formula; symmetry; system; functional; remark; electron affinity (EA) [eV]
barium pyroselenite; No. 15; free-standing 2D crystal, 1L; PBEsol+D3; -; 2.81
phosphonium bromide; No. 129; free-standing 2D crystal, 3 ML; rev-vdW-DF2; -; 3.85
PbTe₂; No. 140; (100) surface, slab thickness = 13.8 Å; r²SCAN; -; 4.60
In₃GaSe₃S; -; Zn substitutional on Ga (ZnGa) (next to 1 In, 1 S and 2 Se) in a sheet, 1/4 substitution; r²SCAN; -; 5.58
YbCeSe3; Cmcm; (100) surface, 6.0 Å film; BEEF-vdW; 4f levels left out; 5.32
ZnPS3; -; neutral P vacancy in a sheet, 30-atom cell; LDA; -; 4.76
RbTmO₂; No. 166; (112̄0) surface, slab thickness = 3.4 Å; HSE06; doubtful; 1.22
Cd₅SSeTe₃; No. 8; (010) surface, slab thickness = 4.4 Å; HSE06; -; 3.28